Relaxed structures from a DFT study of W substituting for Al at the coincidence interface of RuAl(110) with O-terminated α-quartz SiO2(0001)

They can include metastable forms and reference structures, such as a clean host or a free molecule. Learned potentials proposed many of the starting structures, and made any amorphous part.

A periodic cell (Al65O72Ru66Si30W), relaxed in r2SCAN with the first 38 atoms held:
234
Lattice="0 8.4365 0 -14.9137 0 0 -0.4803 -0.4658 24.4985" pbc="T T T"
Si -7.204 1.386 21.048
Si -12.244 1.448 21.085
Si -4.684 5.603 21.059
Si -9.737 5.685 21.062
Si -2.287 1.564 21.209
Si -14.626 5.866 21.15
O -5.94 1.934 21.897
O -3.353 5.96 21.913
O -13.342 0.714 22.037
O -10.944 1.733 22.004
O -10.786 4.905 22.041
O -5.75 5.009 22.131
O -13.321 6.007 22.081
O -8.534 6.11 22.073
O -8.107 0.61 22.187
O -1.005 1.626 22.215
O -3.445 1.168 22.319
O -0.766 5.387 22.341
Al -2.356 5.418 23.339
Al -5.171 1.172 23.378
Al -14.395 1.254 23.397
Ru -10.044 3.383 23.498
Ru -6.549 3.363 23.513
Al -11.093 0.989 23.643
Al -8.234 5.227 23.639
Al -11.251 5.661 23.627
Ru -9.485 7.542 23.556
Ru -12.856 7.611 23.581
Ru -3.693 7.573 23.608
Al -8.305 1.555 23.715
Ru -0.801 3.388 23.709
Al -14.129 5.356 23.68
Ru -6.838 7.683 23.672
Al -2.236 1.227 23.808
Ru -3.743 3.349 23.796
Al -5.337 5.646 23.759
Ru -0.823 7.485 23.801
Ru -12.723 3.238 23.884
Ru -6.242 1.72 1.103
Ru -12.247 1.822 1.052
Ru -3.242 5.913 1.111
Ru -9.245 5.962 1.14
Ru -0.346 6.014 1.144
Ru -9.264 1.731 1.181
Ru -0.245 1.706 1.194
Ru -3.34 1.766 1.183
Al -7.767 3.845 1.167
Al -4.845 3.873 1.249
Ru -12.218 5.929 1.179
Ru -6.303 5.969 1.18
Al -10.743 8.053 1.156
Al -4.759 8.057 1.199
Al -1.743 3.824 1.296
Al -13.819 3.9 1.322
Al -10.635 3.88 1.313
Al -13.645 8.065 1.254
Al -7.782 8.071 1.255
Al -1.865 8.11 1.273
Al -13.692 1.737 3.318
Al -10.758 1.747 3.308
Al -7.74 1.725 3.285
Al -4.813 1.749 3.311
Al -1.791 1.735 3.297
Ru -12.23 3.849 3.338
Ru -9.222 3.832 3.346
Ru -3.295 3.841 3.317
Ru -6.293 3.862 3.297
Al -10.725 5.946 3.318
Al -13.724 5.96 3.316
Al -7.791 5.971 3.311
Al -4.753 5.952 3.279
Al -1.806 5.961 3.313
Ru -12.209 8.06 3.311
Ru -9.273 8.071 3.301
Ru -6.266 8.058 3.31
Ru -3.307 8.073 3.304
Ru -0.284 8.064 3.288
Ru -0.303 3.847 3.372
Al -1.753 8.08 5.347
Ru -6.277 1.732 5.43
Ru -3.288 1.736 5.408
Ru -0.286 1.748 5.421
Al -10.775 3.843 5.425
Al -7.718 3.853 5.433
Al -4.789 3.859 5.399
Al -1.827 3.853 5.436
Ru -6.264 5.979 5.411
Ru -3.281 5.984 5.426
Ru -0.311 5.954 5.426
Al -13.761 8.057 5.4
Al -10.703 8.067 5.417
Al -7.808 8.071 5.392
Al -4.774 8.077 5.401
Ru -12.24 1.706 5.458
Ru -9.252 1.76 5.45
Al -13.676 3.854 5.453
Ru -9.255 5.933 5.462
Ru -12.225 5.974 5.468
Al -10.78 1.725 7.527
Al -7.757 1.73 7.526
Al -4.754 1.816 7.494
Al -1.784 1.788 7.473
Ru -3.326 3.88 7.538
Ru -0.285 3.856 7.504
Al -13.765 5.936 7.519
Al -4.77 5.945 7.479
Al -7.74 5.989 7.482
Ru -12.278 8.052 7.547
Ru -6.268 8.103 7.527
Ru -3.213 8.09 7.506
Al -13.728 1.762 7.555
Ru -9.223 3.837 7.59
Ru -6.306 3.849 7.601
Al -10.741 5.949 7.555
Al -1.777 5.956 7.561
Ru -9.312 8.072 7.648
Ru -0.305 8.076 7.584
Ru -12.152 3.832 7.7
W -4.67 8.172 9.424
Al -1.785 3.946 9.457
Ru -9.296 1.663 9.612
Al -13.917 3.838 9.623
Ru -9.168 6.032 9.617
Ru -6.246 5.966 9.601
Ru -0.357 1.725 9.675
Ru -6.209 1.79 9.71
Ru -7.869 3.894 9.707
Al -4.769 3.873 9.693
Ru -12.327 5.848 9.679
Ru -13.606 8.036 9.685
Al -1.758 8.042 9.741
Ru -11.021 8.053 9.738
Al -7.57 8.101 9.712
Ru -12.277 1.785 9.839
Ru -3.18 1.791 9.752
Ru -10.414 3.879 9.838
Ru -3.351 6.01 9.774
Ru -0.294 5.974 9.799
Al -7.814 1.884 11.522
Ru -12.221 3.583 11.483
Ru -9.315 7.885 11.481
Al -10.825 5.909 11.639
Al -4.907 6.643 11.624
Al -4.664 1.56 11.732
Al -1.479 2.555 11.721
Al -1.927 5.637 11.749
Al -14.068 1.093 11.788
Al -7.622 5.951 11.77
Al -13.617 6.258 11.935
Al -10.503 1.82 11.978
O -4.673 -0.052 12.65
O -2.249 3.962 12.66
O -7.645 4.541 12.792
O -14.476 8.007 12.809
O -8.927 2.376 12.91
O -13.543 4.609 12.858
O -11.991 6.63 12.946
O -6.298 6.659 12.914
O -14.929 2.349 12.982
O -10.474 0.377 13.079
O -4.535 2.655 13.082
O -1.801 6.628 13.164
Si -8.413 3.635 13.826
Si -3.461 3.606 13.758
Si -0.819 7.666 13.85
Si -5.725 7.891 13.816
Si -14.076 3.464 13.878
Si -11.267 7.706 13.947
O -6.813 0.539 14.305
O -1.686 0.518 14.349
O -4.17 4.951 14.314
O -9.647 4.401 14.552
O -12.932 2.662 14.73
O -12.37 0.075 14.809
O -14.983 4.307 14.919
O -10.24 6.939 14.946
O -2.722 2.87 14.992
O -7.438 3.015 14.968
O -15.037 6.998 15.15
O -4.967 7.306 15.112
Si -2.107 1.504 15.569
Si -7.077 1.564 15.565
Si -4.474 5.85 15.63
Si -12.347 1.453 15.653
Si -9.676 5.599 15.651
Si -14.658 5.601 15.839
O -10.832 1.747 16.15
O -13.089 5.658 16.214
O -8.175 5.831 16.211
O -5.719 1.68 16.417
O -0.781 1.872 16.399
O -3.097 6.033 16.443
O -8.304 1.03 16.475
O -3.194 0.86 16.579
O -5.627 5.214 16.578
O -10.624 5.162 16.884
O -13.249 1.203 16.965
Si -9.707 1.312 17.244
O -0.602 5.429 17.186
Si -7.062 5.408 17.319
Si -4.558 1.138 17.4
Si -12.104 5.416 17.471
Si -14.724 1.38 17.577
Si -2.139 5.539 17.639
O -10.119 -0.052 18.02
O -4.992 -0.251 18.08
O -7.471 4.039 18.083
O -2.599 4.081 18.126
O -0.366 -0.007 18.184
O -9.564 2.512 18.317
O -12.607 4.114 18.281
O -6.989 6.576 18.434
O -12.1 6.701 18.451
O -4.346 2.22 18.587
O -14.671 2.493 18.743
O -2.191 6.606 18.852
Si -8.569 3.479 19.148
Si -6.028 7.629 19.187
Si -11.098 7.763 19.157
Si -3.543 3.438 19.254
Si -13.642 3.558 19.387
Si -1.229 7.784 19.383
O -6.893 0.394 19.812
O -11.962 0.53 19.79
O -4.532 4.557 19.834
O -9.346 4.718 19.821
O -14.524 4.76 19.999
O -2.176 0.451 20.067
O -7.914 2.658 20.362
O -10.299 7.032 20.352
O -5.217 6.97 20.4
O -2.617 2.959 20.499
O -15.124 7.245 20.507
O -12.828 2.867 20.582

A periodic cell (Al65O72Ru66Si30W), relaxed in r2SCAN with the first 38 atoms held:
234
Lattice="0 8.4365 0 -14.9137 0 0 -0.4803 -0.4658 24.4985" pbc="T T T"
Si -7.204 1.386 21.048
Si -12.244 1.448 21.085
Si -4.684 5.603 21.059
Si -9.737 5.685 21.062
Si -2.287 1.564 21.209
Si -14.626 5.866 21.15
O -5.94 1.934 21.897
O -3.353 5.96 21.913
O -13.342 0.714 22.037
O -10.944 1.733 22.004
O -10.786 4.905 22.041
O -5.75 5.009 22.131
O -13.321 6.007 22.081
O -8.534 6.11 22.073
O -8.107 0.61 22.187
O -1.005 1.626 22.215
O -3.445 1.168 22.319
O -0.766 5.387 22.341
Al -2.356 5.418 23.339
Al -5.171 1.172 23.378
Al -14.395 1.254 23.397
Ru -10.044 3.383 23.498
Ru -6.549 3.363 23.513
Al -11.093 0.989 23.643
Al -8.234 5.227 23.639
Al -11.251 5.661 23.627
Ru -9.485 7.542 23.556
Ru -12.856 7.611 23.581
Ru -3.693 7.573 23.608
Al -8.305 1.555 23.715
Ru -0.801 3.388 23.709
Al -14.129 5.356 23.68
Ru -6.838 7.683 23.672
Al -2.236 1.227 23.808
Ru -3.743 3.349 23.796
Al -5.337 5.646 23.759
Ru -0.823 7.485 23.801
Ru -12.723 3.238 23.884
Ru -6.243 1.722 1.103
Ru -12.247 1.818 1.054
Ru -3.241 5.913 1.111
Ru -9.245 5.962 1.14
Ru -0.345 6.016 1.143
Ru -9.265 1.732 1.182
Ru -0.244 1.706 1.194
Ru -3.339 1.767 1.183
Al -7.77 3.846 1.161
Al -4.844 3.873 1.245
Ru -12.218 5.934 1.179
Ru -6.303 5.969 1.18
Al -10.74 8.054 1.158
Al -4.758 8.059 1.197
Al -1.741 3.825 1.292
Al -13.813 3.901 1.317
Al -10.642 3.881 1.309
Al -13.65 8.066 1.259
Al -7.78 8.072 1.258
Al -1.866 8.111 1.279
Al -13.695 1.736 3.322
Al -10.759 1.749 3.309
Al -7.738 1.726 3.287
Al -1.789 1.736 3.299
Al -4.811 1.753 3.31
Ru -9.227 3.835 3.333
Ru -3.293 3.844 3.305
Ru -12.232 3.851 3.341
Ru -6.295 3.865 3.285
Al -10.725 5.949 3.318
Al -13.725 5.965 3.317
Al -7.789 5.976 3.31
Al -4.754 5.953 3.278
Al -1.804 5.964 3.313
Ru -12.207 8.062 3.309
Ru -9.267 8.074 3.308
Ru -6.258 8.062 3.32
Ru -3.31 8.075 3.314
Ru -0.293 8.067 3.3
Ru -0.295 3.849 3.36
Ru -0.289 1.742 5.428
Ru -9.251 1.757 5.447
Ru -6.272 1.759 5.428
Ru -3.287 1.762 5.408
Al -10.767 3.844 5.426
Al -7.744 3.857 5.399
Al -4.792 3.86 5.379
Al -1.797 3.852 5.394
Ru -6.261 5.963 5.407
Ru -3.279 5.961 5.424
Ru -0.31 5.963 5.427
Al -13.752 8.059 5.397
Al -10.707 8.069 5.415
Al -7.785 8.076 5.415
Al -4.767 8.08 5.426
Al -1.784 8.081 5.387
Ru -12.239 1.711 5.46
Al -13.684 3.855 5.459
Ru -9.254 5.94 5.456
Ru -12.225 5.972 5.469
Al -10.776 1.734 7.526
Al -7.748 1.715 7.523
Al -4.744 1.733 7.513
Al -1.795 1.755 7.486
Ru -3.347 3.883 7.529
Ru -0.327 3.858 7.505
Al -13.763 5.922 7.521
Al -7.739 6.006 7.474
Al -4.764 6.023 7.484
Ru -6.274 8.101 7.515
Ru -3.21 8.088 7.513
Al -13.724 1.777 7.553
Ru -9.197 3.837 7.59
Ru -6.283 3.852 7.594
Al -10.736 5.937 7.551
Al -1.779 5.99 7.56
Ru -12.272 8.051 7.556
Ru -9.339 8.072 7.647
Ru -0.261 8.078 7.58
Ru -12.153 3.833 7.696
Al -4.711 8.177 9.438
Al -1.817 3.951 9.479
Ru -9.29 1.674 9.606
Al -13.917 3.846 9.608
W -4.766 3.895 9.606
Ru -9.16 6.03 9.607
Ru -6.247 5.987 9.615
Al -7.606 8.118 9.643
Ru -0.351 1.74 9.669
Ru -6.202 1.788 9.735
Ru -7.85 3.892 9.714
Ru -12.319 5.852 9.676
Ru -13.612 8.041 9.687
Al -1.744 8.057 9.687
Ru -12.27 1.787 9.842
Ru -3.192 1.811 9.771
Ru -10.403 3.883 9.844
Ru -3.357 6.027 9.78
Ru -0.301 5.968 9.796
Ru -11.026 8.057 9.752
Al -7.817 1.911 11.524
Ru -12.218 3.586 11.471
Ru -9.285 7.871 11.464
Al -10.816 5.916 11.637
Al -4.89 6.698 11.616
Al -4.653 1.56 11.744
Al -1.508 2.537 11.72
Al -14.079 1.093 11.786
Al -1.947 5.641 11.752
Al -7.589 5.915 11.776
Al -13.611 6.262 11.932
Al -10.5 1.809 11.971
O -4.664 -0.045 12.662
O -2.255 3.961 12.661
O -7.627 4.545 12.845
O -13.545 4.609 12.848
O -14.477 8.002 12.805
O -8.933 2.385 12.91
O -11.983 6.629 12.945
O -6.287 6.673 12.908
O -14.933 2.348 12.976
O -10.458 0.369 13.072
O -4.547 2.663 13.093
O -1.799 6.62 13.173
Si -8.422 3.631 13.847
Si -3.464 3.609 13.763
Si -5.722 7.894 13.825
Si -14.079 3.464 13.869
Si -11.258 7.708 13.943
Si -0.818 7.663 13.851
O -6.812 0.541 14.31
O -1.685 0.516 14.35
O -4.167 4.955 14.321
O -9.662 4.398 14.562
O -12.932 2.664 14.722
O -12.364 0.081 14.798
O -14.981 4.309 14.913
O -10.237 6.942 14.948
O -2.722 2.868 14.993
O -7.462 3.004 14.995
O -4.968 7.308 15.122
O -15.032 7 15.152
Si -12.344 1.457 15.646
Si -2.107 1.502 15.569
Si -7.082 1.553 15.578
Si -4.474 5.851 15.637
Si -9.679 5.601 15.656
Si -14.656 5.6 15.838
O -10.829 1.747 16.147
O -13.088 5.655 16.214
O -8.174 5.828 16.212
O -5.72 1.674 16.424
O -0.78 1.871 16.398
O -3.096 6.037 16.45
O -8.303 1.008 16.488
O -3.192 0.858 16.581
O -5.626 5.213 16.583
O -10.623 5.171 16.894
O -13.247 1.205 16.957
Si -9.709 1.307 17.246
O -0.6 5.426 17.183
Si -7.063 5.406 17.322
Si -4.556 1.136 17.403
Si -12.107 5.417 17.475
Si -14.72 1.379 17.575
Si -2.136 5.539 17.641
O -10.129 -0.056 18.019
O -4.988 -0.254 18.084
O -7.471 4.038 18.086
O -2.597 4.081 18.127
O -0.361 -0.009 18.183
O -9.564 2.508 18.317
O -12.607 4.112 18.282
O -6.99 6.576 18.436
O -12.111 6.7 18.458
O -4.344 2.218 18.589
O -14.669 2.491 18.742
O -2.185 6.605 18.854
Si -8.571 3.478 19.149
Si -6.029 7.628 19.188
Si -11.105 7.761 19.159
Si -3.542 3.438 19.255
Si -13.643 3.557 19.387
Si -1.225 7.785 19.383
O -6.892 0.395 19.812
O -11.966 0.53 19.79
O -4.532 4.557 19.834
O -9.348 4.717 19.822
O -14.525 4.76 19.999
O -2.173 0.452 20.066
O -7.916 2.658 20.363
O -10.301 7.032 20.352
O -5.219 6.97 20.402
O -2.618 2.96 20.501
O -15.121 7.247 20.509
O -12.829 2.867 20.584

A periodic cell (Al65O72Ru66Si30W), relaxed in r2SCAN with the first 38 atoms held:
234
Lattice="0 8.4365 0 -14.9137 0 0 -0.4803 -0.4658 24.4985" pbc="T T T"
Si -7.204 1.386 21.048
Si -12.244 1.448 21.085
Si -4.684 5.603 21.059
Si -9.737 5.685 21.062
Si -2.287 1.564 21.209
Si -14.626 5.866 21.15
O -5.94 1.934 21.897
O -3.353 5.96 21.913
O -13.342 0.714 22.037
O -10.944 1.733 22.004
O -10.786 4.905 22.041
O -5.75 5.009 22.131
O -13.321 6.007 22.081
O -8.534 6.11 22.073
O -8.107 0.61 22.187
O -1.005 1.626 22.215
O -3.445 1.168 22.319
O -0.766 5.387 22.341
Al -2.356 5.418 23.339
Al -5.171 1.172 23.378
Al -14.395 1.254 23.397
Ru -10.044 3.383 23.498
Ru -6.549 3.363 23.513
Al -11.093 0.989 23.643
Al -8.234 5.227 23.639
Al -11.251 5.661 23.627
Ru -9.485 7.542 23.556
Ru -12.856 7.611 23.581
Ru -3.693 7.573 23.608
Al -8.305 1.555 23.715
Ru -0.801 3.388 23.709
Al -14.129 5.356 23.68
Ru -6.838 7.683 23.672
Al -2.236 1.227 23.808
Ru -3.743 3.349 23.796
Al -5.337 5.646 23.759
Ru -0.823 7.485 23.801
Ru -12.723 3.238 23.884
Ru -6.243 1.721 1.103
Ru -12.247 1.82 1.052
Ru -3.242 5.914 1.108
Ru -9.245 5.962 1.137
Ru -0.343 6.013 1.143
Ru -9.264 1.731 1.182
Ru -0.244 1.705 1.195
Ru -3.338 1.765 1.183
Al -7.769 3.845 1.162
Al -4.846 3.871 1.243
Ru -12.217 5.931 1.177
Ru -6.303 5.969 1.175
Al -10.741 8.053 1.157
Al -4.758 8.059 1.198
Al -1.74 3.824 1.291
Al -13.816 3.899 1.322
Al -10.637 3.879 1.312
Al -13.649 8.065 1.259
Al -7.781 8.072 1.257
Al -1.862 8.109 1.276
Al -13.69 1.735 3.319
Al -10.757 1.747 3.309
Al -7.737 1.725 3.288
Al -4.813 1.749 3.305
Al -1.791 1.734 3.297
Ru -12.227 3.847 3.339
Ru -9.22 3.832 3.344
Ru -3.292 3.841 3.304
Ru -6.295 3.862 3.288
Al -10.722 5.947 3.309
Al -13.726 5.961 3.306
Al -7.785 5.974 3.296
Al -4.756 5.952 3.26
Al -1.801 5.963 3.301
Ru -12.205 8.061 3.308
Ru -9.267 8.075 3.308
Ru -6.261 8.061 3.316
Ru -3.306 8.074 3.309
Ru -0.291 8.068 3.302
Ru -0.303 3.844 3.369
Ru -6.269 1.747 5.424
Ru -3.289 1.743 5.396
Ru -0.288 1.742 5.422
Al -10.771 3.841 5.43
Al -1.826 3.849 5.425
Al -7.717 3.852 5.43
Al -4.787 3.856 5.38
Ru -9.237 5.938 5.438
Ru -12.225 5.968 5.439
Ru -6.26 5.968 5.39
Ru -3.288 5.97 5.388
Ru -0.311 5.952 5.41
Al -13.751 8.054 5.406
Al -10.706 8.064 5.425
Al -7.785 8.078 5.413
Al -4.768 8.079 5.422
Al -1.774 8.075 5.392
Ru -12.237 1.701 5.459
Ru -9.25 1.762 5.455
Al -13.676 3.847 5.458
Al -10.789 1.726 7.537
Al -7.738 1.722 7.532
Al -4.744 1.755 7.532
Al -1.797 1.752 7.471
Ru -3.35 3.871 7.501
Ru -0.311 3.856 7.505
Al -13.762 5.921 7.481
Al -10.708 5.942 7.479
Al -7.726 5.997 7.477
Al -4.757 5.993 7.463
Al -1.819 5.971 7.502
Ru -6.272 8.097 7.501
Ru -3.218 8.082 7.492
Al -13.728 1.763 7.56
Ru -9.203 3.84 7.595
Ru -6.282 3.85 7.582
Ru -12.27 8.019 7.569
Ru -9.312 8.079 7.64
Ru -0.249 8.053 7.601
Ru -12.151 3.843 7.693
Al -1.865 3.95 9.443
Al -4.707 8.203 9.425
Ru -9.296 1.69 9.606
Al -13.948 3.835 9.607
Ru -12.295 5.895 9.59
Ru -9.188 6.05 9.597
Ru -6.215 5.975 9.591
Ru -0.391 1.739 9.679
Ru -6.221 1.803 9.715
Ru -7.808 3.919 9.693
Al -4.747 3.853 9.685
Al -1.799 8.042 9.665
Al -7.56 8.107 9.652
Ru -3.154 1.793 9.762
Ru -10.382 3.883 9.849
Ru -3.375 6.028 9.769
Ru -0.322 5.975 9.801
Ru -13.587 8.124 9.753
Ru -11.003 8.117 9.752
Ru -12.291 1.844 9.876
Ru -12.303 3.781 11.444
Ru -9.286 7.942 11.45
Al -7.813 1.902 11.521
Al -10.793 5.945 11.623
W -13.678 6.142 11.584
Al -4.885 6.741 11.605
Al -4.669 1.579 11.715
Al -1.506 2.569 11.734
Al -7.604 5.977 11.747
Al -14.137 1.062 11.822
Al -2.01 5.656 11.768
Al -10.53 1.902 11.978
O -4.657 -0.026 12.652
O -2.273 3.977 12.664
O -7.627 4.59 12.799
O -14.565 8.043 12.837
O -8.932 2.436 12.889
O -11.855 6.632 12.948
O -6.295 6.711 12.88
O -14.946 2.364 12.989
O -13.489 4.59 13.007
O -10.459 0.444 13.066
O -4.548 2.661 13.082
O -1.878 6.636 13.182
Si -3.482 3.61 13.77
Si -8.405 3.678 13.82
Si -5.719 7.917 13.814
Si -11.199 7.737 13.939
Si -0.877 7.657 13.871
Si -14.101 3.43 13.95
O -6.805 0.567 14.303
O -4.191 4.952 14.327
O -1.737 0.512 14.376
O -9.638 4.449 14.542
O -12.343 0.046 14.807
O -12.972 2.605 14.78
O -2.736 2.876 15
O -7.443 3.037 14.963
O -15.025 4.277 14.971
O -10.153 7.012 14.957
O -4.976 7.313 15.109
O -15.094 6.979 15.164
Si -2.126 1.511 15.588
Si -7.082 1.587 15.564
Si -4.479 5.861 15.638
Si -12.355 1.402 15.681
Si -9.659 5.639 15.65
Si -14.685 5.594 15.857
O -10.849 1.734 16.176
O -13.115 5.663 16.219
O -8.162 5.833 16.232
O -5.728 1.702 16.425
O -0.784 1.864 16.403
O -3.097 6.047 16.445
O -8.308 1.046 16.469
O -3.206 0.88 16.611
O -5.619 5.226 16.601
O -10.635 5.197 16.86
O -13.262 1.129 16.984
O -0.612 5.432 17.218
Si -9.706 1.31 17.253
Si -7.057 5.403 17.339
Si -4.58 1.147 17.415
Si -12.113 5.427 17.462
Si -14.735 1.36 17.584
Si -2.156 5.536 17.648
O -10.104 -0.057 18.032
O -5.017 -0.253 18.072
O -7.464 4.028 18.09
O -2.627 4.072 18.113
O -0.403 -0.016 18.189
O -9.566 2.511 18.324
O -12.602 4.118 18.276
O -6.996 6.56 18.466
O -12.104 6.706 18.451
O -4.375 2.212 18.617
O -14.66 2.486 18.738
O -2.218 6.59 18.873
Si -8.568 3.478 19.153
Si -6.034 7.625 19.195
Si -11.098 7.762 19.159
Si -3.554 3.433 19.258
Si -13.637 3.558 19.381
Si -1.252 7.771 19.392
O -6.898 0.393 19.814
O -11.96 0.53 19.791
O -4.537 4.556 19.838
O -9.345 4.721 19.82
O -14.519 4.757 20
O -2.193 0.441 20.077
O -7.917 2.66 20.37
O -10.305 7.031 20.358
O -5.21 6.976 20.405
O -2.614 2.958 20.494
O -15.133 7.242 20.509
O -12.824 2.867 20.58

A slab (Al65O72Ru66Si30W, net moment 2.1 μB), relaxed in r2SCAN with the first 38 atoms held:
234
Lattice="0 8.4365 0 -14.9137 0 0 0 0 36.77" pbc="T T F"
Si -7.204 1.386 15.148
Si -12.244 1.448 15.185
Si -4.684 5.603 15.159
Si -9.737 5.685 15.162
Si -14.626 5.866 15.25
Si -2.287 1.564 15.309
O -5.94 1.934 15.997
O -3.353 5.96 16.013
O -13.342 0.714 16.137
O -10.944 1.733 16.104
O -10.786 4.905 16.141
O -5.75 5.009 16.231
O -13.321 6.007 16.181
O -8.534 6.11 16.173
O -8.107 0.61 16.287
O -1.005 1.626 16.315
O -3.445 1.168 16.419
O -0.766 5.387 16.441
Al -2.356 5.418 17.439
Al -5.171 1.172 17.478
Al -14.395 1.254 17.497
Ru -10.044 3.383 17.598
Ru -6.549 3.363 17.613
Al -11.093 0.989 17.743
Al -8.234 5.227 17.739
Al -11.251 5.661 17.727
Ru -9.485 7.542 17.656
Ru -12.856 7.611 17.681
Ru -3.693 7.573 17.708
Al -8.305 1.555 17.815
Ru -0.801 3.388 17.809
Al -14.129 5.356 17.78
Ru -6.838 7.683 17.772
Al -2.236 1.227 17.909
Ru -3.743 3.349 17.896
Al -5.337 5.646 17.859
Ru -0.823 7.485 17.901
Ru -12.723 3.238 17.984
O -13.851 2.838 6.516
O -3.94 2.79 6.52
O -1.364 6.989 6.505
O -8.907 2.719 6.586
O -11.407 6.955 6.597
O -6.419 6.984 6.592
O -14.807 1.983 7.496
O -4.861 2.013 7.595
O -12.311 6.102 7.625
O -2.321 6.217 7.551
O -9.784 1.904 7.669
O -7.321 6.193 7.673
Si -13.894 3.189 8.094
Si -8.885 3.176 8.137
Si -3.903 3.239 8.072
Si -6.386 7.439 8.143
Si -1.371 7.437 8.057
Si -11.424 7.354 8.165
O -2.025 0.366 8.55
O -9.603 4.502 8.648
O -4.53 4.609 8.582
O -12.161 0.229 8.694
O -7.047 0.356 8.651
O -14.597 4.505 8.655
O -2.67 2.876 9.045
O -12.681 2.799 9.082
O -7.62 2.885 9.1
O -10.179 7.028 9.141
O -5.139 7.108 9.112
O -0.158 7.074 9.058
Si -2.125 1.498 9.686
Si -14.579 5.692 9.74
Si -4.608 5.717 9.746
Si -12.166 1.428 9.769
Si -7.102 1.506 9.776
Si -9.632 5.644 9.783
O -10.678 1.66 10.346
O -13.098 5.896 10.349
O -0.685 1.807 10.356
O -8.163 5.869 10.413
O -3.164 5.987 10.425
O -5.651 1.749 10.45
O -3.145 0.979 10.832
O -8.156 1.052 10.916
O -5.642 5.191 10.875
O -13.168 1.052 10.992
O -10.643 5.183 10.966
O -0.664 5.325 10.96
Si -4.582 1.187 11.531
Si -9.639 1.252 11.516
Si -7.1 5.387 11.538
Si -14.644 1.339 11.578
Si -12.116 5.461 11.561
Si -2.138 5.507 11.582
O -5.074 8.215 12.143
O -0.335 0.001 12.245
O -7.546 3.987 12.212
O -2.606 4.08 12.176
O -10.072 8.3 12.213
O -12.645 4.135 12.306
O -9.653 2.457 12.591
O -12.093 6.668 12.632
O -4.42 2.253 12.74
O -14.619 2.487 12.718
O -7.03 6.534 12.671
O -2.111 6.602 12.781
Si -8.616 3.459 13.312
Si -3.534 3.455 13.337
Si -6.039 7.633 13.307
Si -11.106 7.739 13.32
Si -13.642 3.555 13.438
Si -1.216 7.783 13.425
O -6.902 0.408 13.913
O -11.974 0.524 13.895
O -4.506 4.581 13.928
O -9.375 4.741 13.912
O -14.522 4.74 14.098
O -2.161 0.431 14.164
O -7.92 2.687 14.529
O -5.181 6.995 14.503
O -10.321 7.053 14.541
O -12.827 2.853 14.633
O -2.597 2.951 14.567
O -0.221 7.22 14.565
Ru -12.732 1.354 19.648
Ru -6.721 1.247 19.701
Ru -3.725 5.443 19.713
Ru -9.725 5.492 19.737
Ru -0.829 5.542 19.744
Ru -0.732 1.233 19.795
Ru -9.741 1.259 19.776
Ru -3.823 1.291 19.782
Al -8.246 3.376 19.757
Al -5.329 3.401 19.845
Ru -12.699 5.441 19.76
Ru -6.783 5.499 19.776
Al -11.222 7.583 19.755
Al -5.239 7.584 19.802
Al -14.318 3.423 19.93
Al -11.105 3.402 19.913
Al -2.228 3.352 19.893
Al -14.136 7.593 19.856
Al -8.263 7.599 19.859
Al -2.346 7.637 19.883
Al -8.216 1.247 21.875
Al -14.183 1.267 21.917
Al -11.239 1.277 21.892
Al -5.292 1.275 21.909
Al -2.283 1.257 21.895
Ru -12.709 3.38 21.925
Ru -9.693 3.366 21.94
Ru -6.782 3.383 21.894
Ru -3.784 3.369 21.911
Al -14.215 5.49 21.896
Al -11.205 5.477 21.9
Al -8.258 5.505 21.902
Al -5.249 5.477 21.872
Al -2.291 5.492 21.915
Ru -12.693 7.592 21.901
Ru -9.75 7.602 21.912
Ru -6.741 7.588 21.921
Ru -3.792 7.595 21.924
Ru -0.777 7.593 21.917
Ru -0.796 3.374 21.969
Ru -12.717 1.249 24.034
Ru -9.724 1.277 24.015
Ru -6.757 1.265 24.022
Ru -3.776 1.261 24.007
Ru -0.787 1.266 24.017
Al -14.16 3.373 24.033
Al -11.231 3.374 24.022
Al -8.217 3.377 24.045
Al -5.292 3.372 23.998
Al -2.314 3.375 24.011
Ru -12.721 5.497 24.027
Ru -9.728 5.471 24.028
Ru -6.744 5.485 24.01
Ru -3.785 5.49 24.011
Ru -0.784 5.483 24.018
Al -14.214 7.592 24.031
Al -11.219 7.592 24.034
Al -8.26 7.59 24.031
Al -5.261 7.596 24.043
Al -2.264 7.591 24.03
Al -11.224 1.272 26.038
Al -11.234 5.477 26.038
Al -8.229 1.236 26.092
Al -2.282 1.247 26.097
Al -14.229 1.274 26.095
Al -5.256 1.262 26.126
Ru -3.816 3.376 26.083
Ru -0.772 3.376 26.094
Al -14.224 5.476 26.095
Al -8.219 5.514 26.087
Al -5.26 5.489 26.128
Al -2.282 5.503 26.097
Ru -6.748 7.594 26.145
Ru -3.74 7.592 26.135
Ru -9.683 3.377 26.239
Ru -6.806 3.374 26.195
Ru -9.824 7.591 26.24
Ru -0.731 7.593 26.236
Ru -12.681 3.374 26.302
Ru -12.771 7.594 26.274
Al -2.325 3.375 27.984
Ru -9.78 1.196 28.139
Ru -12.662 1.321 28.147
Ru -12.662 5.427 28.147
Ru -9.778 5.555 28.135
Al -5.255 3.374 28.171
Al -8.146 7.594 28.215
Al -5.22 7.594 28.158
Ru -6.749 1.279 28.266
Ru -3.72 1.27 28.324
Ru -0.794 1.274 28.286
W -14.312 3.373 28.329
Ru -6.75 5.471 28.266
Ru -3.721 5.479 28.326
Ru -0.792 5.474 28.286
Al -2.278 7.591 28.262
Ru -8.358 3.374 28.44
Ru -10.926 3.377 28.523
Ru -14.088 7.594 28.501
Ru -11.446 7.592 28.49
Al -5.253 1.268 30.136
Al -5.256 5.479 30.137
Al -14.119 1.177 30.206
Al -8.346 1.432 30.165
Al -2.229 1.998 30.234
Ru -12.731 3.375 30.233
Al -2.228 4.75 30.232
Al -8.347 5.317 30.163
Al -14.119 5.572 30.206
Ru -9.631 7.592 30.227
Al -11.217 1.212 30.266
Al -11.216 5.537 30.266
